Computed values

r2SCAN + Boltzmann transport gives bcc Mo(110) with one surface Mo vacancy per cell (surface unit cell of area 112 Å²) (remark: this method missed its lab check) a diffuse scattering fraction 1 - p (0 for specular scattering) of 0.440, a current-direction-averaged slope of film resistivity versus inverse thickness per surface, thick-film limit of 4.64 μΩ cm nm, an excess resistivity × film thickness per surface, thick-film limit, for current flow along [001] of 5.20 μΩ cm nm, an excess resistivity × film thickness per surface, thick-film limit, for current flow along [1-10] of 4.08 μΩ cm nm, a diffuse scattering cross-section per defect, σ_diff of 37.6 Å² and a ρt (defective) − ρt (clean), scaled to an areal defect density of 1 nm⁻² of 3.96 μΩ cm nm.
ωB97M-V//ωB97X-D3(BJ) predicts that gaseous TaCl4(NH2) (name: amidotetrachlorotantalum) (remark: not checked against measurements) has an IP_vert of 10.70 eV, an IP_ad of 9.53 eV, an EA_v of 2.04 eV, an adiabatic EA of 2.32 eV and an E(neutral) − E(anion) at the anion's equilibrium geometry of 2.60 eV.
r2SCAN on HSE06 geometries predicts that the As_{Si}–N_{i} pair in 4H-silicon carbide (space group P63mc, no. 186) (4H polytype, charge +1, spin 1/2, on the quasi-cubic site of Si, about C1 symmetry, nucleus: As with 4 C at 1.84 to 1.92 Å, part of the defect, 1.84 Å from the atom with the most spin) (remark: the isotropic part lacks core polarization; in a test radical the isotropic part was over 25% off the all-electron value) has an A_iso(⁷⁵As) of -69.2 MHz and a ⁷⁵As dipolar hyperfine coupling A_dip (A∥ = A_iso + 2A_dip) of -6.28 MHz.
r2SCAN+rVV10 gives a freestanding (112)-oriented tetragonal ZrO2 (P42/nmc) thin film with a thickness of 8 cation layers (orientation given for a 3.6 × 3.6 × 5.2 Å bulk cell, top and bottom each with 1 × (O exchanged for 2 F) per 37 Å²) (remark: not checked against measurements; it may have no barrier to the lower form; only metastable) a surface energy σ (mean of both faces, relative to the crystal and free HF and H2O at 0 K) of 0.54 J/m², a ΔE vs. bulk m-phase (P21/c) and free HF and H2O at 0 K of 215.8 meV per cation, a surface reaction energy for HF on the bare film, per O swapped for 2 F with H2O eliminated (negative if downhill) of -3.243 eV, a ΔE above the lowest-energy configuration found for the same film of 33 meV per cation, a magnitude of the vacuum-level step across the film of 0.01 eV and a ΔIP vs. bare film (bulk VBM reference, mean of both surfaces) of 2.54 eV.
transition-state theory on rev-vdW-DF2//r2SCAN+rVV10 gives the reaction [C2H5O]* + HfCp(NMe2)3 → NMe2* + [C2H5O]Hf(C5H5)(NMe2)2 (HfCp(NMe2)3 = (cyclopentadienyl)tris(dimethylamido)hafnium) at a full inhibitor layer of ethanol (bound by EtOH + OH* → C2H5O* + H2O; 5.9 per nm²) on amorphous HfO2 film surface with an areal OH density of 6.7/nm² (supercell area 1.19 nm², p_gas = 10 Pa) (remark: not checked against measurements; a higher saddle may lie on the way; from a constrained structure, not a true saddle; one patch of a glass that a learned potential made; the constraint may raise the top; with estimated vibrations) a base-10 logarithm of the unimolecular rate constant from the adsorbed state in s⁻¹ at 250 °C of -23.3.
optB86b-vdW predicts that a parallel bilayer of BN in Ab Bc stacking (at -4% biaxial strain, sites lettered from the bottom, anions in capitals) (remark: not checked against measurements; sensitive to the choice of valence shells) has an interlayer spacing d (between the facing atomic planes) of 3.260 Å.
one-shot HSE06 on r2SCAN+rVV10 orbitals and geometries predicts that a freestanding (101)-oriented tetragonal Hf0.5Zr0.5O2 (P42/nmc) thin film with a thickness of 6 cation layers (indexed on a 3.6 × 3.6 × 5.2 Å cell, Hf and Zr in alternate planes, bare, doped with 1 La for Hf and 1 interstitial H per 45 Å² cell, dopants in the outermost cation layer) (remark: not checked against measurements) has a solution energy E_sol referenced to h-La2O3, H2O and m-HfO2 of -2.402 eV per La.
rev-vdW-DF2 gives adsorbed CH2 on the Si-terminated (111) surface of CoSi2 at a preadsorbed Si coverage of 16.1 atoms nm⁻² (supercell area of 1.12 nm²) a nearest-neighbour C_ads–Si_surf distance of 1.99 Å and a C-H bond length of the adsorbed species of 1.10 Å.
LDA + Landauer transport predicts that Os2Al3-structured Ru2Al3(110) on both sides of 8 F atoms per square nanometre (stack given from the bottom upwards, close-packed rows aligned) (remark: the same calculation in r2SCAN missed its lab check on sharp joins of pure metals; an idealized interface; its magnetic state is unsure; a lower structure may exist) has a specific resistance, ↑ spin channel only of 8.30 fΩ m² and a spin-down areal resistance of 7.89 fΩ m².
HISS gives a doubly H-occupied O vacancy in a-InGaZnO4 (quench rate 270×10¹² K/s) (sample size 8 (sites that can act as electron traps), Fermi level at EC) (remark: a learned potential made the glass; not checked against measurements) a fraction of sites with stable charge state +2 of 75 % and a fraction of sites with stable charge state 0 of 25 %.
ωB97M-V//ωB97X-D3(BJ) predicts that the gas-phase dissociative ionization e⁻ + PdCpF → PdF + Cp⁺ + 2 e⁻ (remark: not checked against measurements; a ground state's spin is unsure) has a thermochemical threshold Eth(0 K) of 10.37 eV.
r2SCAN+rVV10 predicts that Ga0.75Sc0.25N (wurtzite), B content 8.33% of cation sites (σ = 0, Ga32Sc12B4N48 SQS (one configuration), homogeneous P reversal, wurtzite → h-BN-like → inverted wurtzite) (remark: this method missed its lab check; real films switch at far lower fields) has an intrinsic coercive field for forward switching, from the steepest slope of the energy path of 23.9 MV/cm and a homogeneous-switching coercive field from the path's steepest slope, backward of 27.5 MV/cm.